Computed values

[LAK on r²SCAN geometries] copper-doped ZnTe (F-43m) with a dopant concentration of 5.6×10²⁰ atoms/cm³ (3.12% of the zinc replaced), periodic array of neutral dopants, at the undoped r2SCAN+rVV10 lattice, no spin-orbit coupling (remark: not checked against measurements): theoretical undoped band-gap energy Eg0 = 2.136 eV
[TASK on r²SCAN+rVV10 geometries] 2H-stacked MoTe2 (P63/mmc) in which phosphorus substitutes for 1% of the tellurium atoms (impurity density 2.6×10²⁰ cm⁻³), bulk layered crystal, periodic array of neutral dopants, at the undoped r2SCAN+rVV10 lattice, no spin-orbit coupling (remark: not checked against measurements): theoretical undoped band-gap energy Eg0 = 1.086 eV, theoretical energy gap between the highest occupied and lowest unoccupied bands of the doped cell on the k-point mesh = 0.217 eV
[TASK on r²SCAN geometries] In-substituted cubic ZnS (F-43m) ([In] = 1.6×10²¹ cm⁻³, 6.25% of Zn sites), periodic array of neutral dopants, at the undoped r2SCAN lattice, no spin-orbit coupling (remark: not checked against measurements): theoretical undoped band-gap energy Eg0 = 3.814 eV, theoretical energy gap between the highest occupied and lowest unoccupied bands of the doped cell on the k-point mesh = 0.561 eV
[TASK on r²SCAN geometries] rutile GeO2 (P42/mnm) with Sb on 6.25% of the Ge sites (2.2×10²¹ cm⁻³), periodic array of neutral dopants, at the undoped r2SCAN lattice, no spin-orbit coupling (remark: not checked against measurements): theoretical undoped band-gap energy Eg0 = 3.378 eV